bare W(110), N atom (in C8H23N4Ti; bonded to 2 C and Ti) of reacted Ti(NMe2)4 (split into C8H23N4Ti (on W) and H (on W)), coverage 0.88 per nm² / RPBE ΔSCF on r2SCAN+rVV10 geometries (remark: its lab check passed, but had no case like this; other products may be lower; the hole is probably overscreened in this small cell; a charge-transfer final state, so the main line may lie higher) / N 1s binding energy (referenced to the Fermi level, calibrated to one measured line) 398.21 eV
a-SiO2 (4.1 OH/nm²), N atom (in C6H20AlN3; bonded to H, 2 C and Al) of reacted Al(NMe2)3 (turned into C6H20AlN3 (with H2 from the slab, on O)), adsorbed at a surface density of 0.69 × 10¹⁴ per cm² / PBEsol ΔSCF on r2SCAN+rVV10 geometries (remark: its lab check passed, but had no case like this; one small patch, and a learned potential made the glass; the surface is metastable, as it has a lower form; other products may be lower) / N 1s XPS binding energy referred to the vacuum level of the surface before adsorption and calibrated to a single measured peak 406.70 eV
clean TiN(100) slab, N atom (bonded to 2 C and Si) of intact adsorbed SiH3(NiPr2), adsorbed at a surface density of 0.86 × 10¹⁴ per cm² / RPBE ΔSCF on r2SCAN+rVV10 geometries (remark: its lab check passed, but had no case like this; the hole is probably overscreened in this small cell) / N 1s binding energy (referenced to the Fermi level, calibrated to one measured line) 399.23 eV / E_B(N 1s) − E_B(substrate N 1s) 2.01 eV
metal-insulator-metal stack (amorphous HfO2, TaN(001) electrodes), mean line of the regular N atoms inside the electrode in a stack / LAK ΔSCF on r2SCAN geometries (remark: one small model of the interface) / N 1s binding energy relative to the Fermi level, calibrated to one measured line 397.83 eV
β-Si3N4 (0001) facet functionalized with NH2 at 6.0/nm² and NH at 6.0/nm², surface N atom (bonded to 2 Si, and to Ga of the adsorbate; 1.4 Å below the adsorbate-free surface's top heavy atom) beside the adsorbed product of the step N-GaMe2* + NH3 → N-GaMe(NH2)* + CH4 (earlier: GaMe3 binds at N-H and loses Me as CH4), adsorbed at a surface density of 0.67 × 10¹⁴ per cm² / HSE06 ΔSCF on r2SCAN+rVV10 geometries (remark: its lab check passed, but had no case like this; the product may have lower forms) / N 1s XPS binding energy referred to the vacuum level of the surface before adsorption and calibrated to a single measured peak 400.18 eV / E_B(N 1s) − E_B(substrate N 1s) -0.26 eV
clean RuAl(110) slab, N atom (bonded to 2 C and Zr, and to Ru of the surface; one of 2 alike) of intact adsorbed Zr(NMe2)4, adsorbed at a surface density of 1.00 × 10¹⁴ per cm² / r2SCAN ΔSCF on r2SCAN+rVV10 geometries (remark: its lab check passed, but had no case like this) / N 1s binding energy (referenced to the Fermi level, calibrated to one measured line) 398.43 eV
Si0.5Ge0.5(100)(2×1) surface with one hydrogen atom bonded to each end of every dimer, N atom (in N2, which has no bond to the surface; bonded to N; one of 2 alike) of reacted N2O (split into N2 (with no bond to the surface) and O (on Si)), adsorbed at a surface density of 0.82 × 10¹⁴ per cm² / HSE06 ΔSCF on r2SCAN+rVV10 geometries (remark: one random arrangement of the alloy; other products may be lower; less sure, as electrons probably drifted into a level that the hole pulls down; a charge-transfer final state, so the main line may lie higher) / N 1s XPS binding energy referred to the vacuum level of the surface before adsorption and calibrated to a single measured peak 406.28 eV
bare (0001)-oriented ruthenium surface, N atom (bonded to N, and to 3 Ru of the surface) of intact adsorbed N2O, adsorbed at a surface density of 0.99 × 10¹⁴ per cm² / r2SCAN ΔSCF on r2SCAN+rVV10 geometries (remark: at best metastable, as a reacted form is lower) / N 1s binding energy (referenced to the Fermi level, calibrated to one measured line) 398.14 eV
ZrO2(-111) (monoclinic, clean surface), N atom (in C2H6N; bonded to 2 C, and to Zr of the surface) of the adsorbed product of the step Hf(NMe2)4 → Hf(NMe2)3* + NMe2*, adsorbed at a surface density of 0.75 × 10¹⁴ per cm² / r2SCAN ΔSCF on r2SCAN+rVV10 geometries (remark: its lab check passed, but had no case like this; the product may have lower forms) / N 1s XPS binding energy referred to the vacuum level of the surface before adsorption and calibrated to a single measured peak 401.95 eV
Mo(110) surface with a 1/2 ML (2×1) oxygen overlayer in threefold sites, N atom (bonded to 2 N, and to 2 Mo of the surface) of intact adsorbed benzotriazole, adsorbed at a surface density of 0.89 × 10¹⁴ per cm² / r2SCAN ΔSCF on r2SCAN+rVV10 geometries (remark: its lab check passed, but had no case like this) / N 1s binding energy (referenced to the Fermi level, calibrated to one measured line) 400.02 eV
bare alpha-Al2O3 (0001), N atom (bonded to 2 C and Si) of intact adsorbed SiH(NMe2)3, adsorbed at a surface density of 0.73 × 10¹⁴ per cm² / HSE06 ΔSCF on r2SCAN+rVV10 geometries (remark: its lab check passed, but had no case like this) / N 1s XPS binding energy referred to the vacuum level of the surface before adsorption and calibrated to a single measured peak 404.84 eV
uncovered, distorted (100) face of TaN in its cubic phase, N atom (in H4NSi2; bonded to 2 Si, and to Ta of the surface) of reacted trisilylamine (split into SiH2 (on N and Ta), 3 × H (on Ta) and H4NSi2 (on N and Ta)), adsorbed at a surface density of 0.65 × 10¹⁴ per cm² / PBEsol ΔSCF on r2SCAN+rVV10 geometries (remark: its lab check passed, but had no case like this; the thin slab distorts; the surface is metastable, as it has a lower form; the slab is probably too thin, so it may be 0.4 eV off; other products may be lower) / N 1s binding energy (referenced to the Fermi level, calibrated to one measured line) 397.23 eV / E_B(N 1s) − E_B(substrate N 1s) -1.40 eV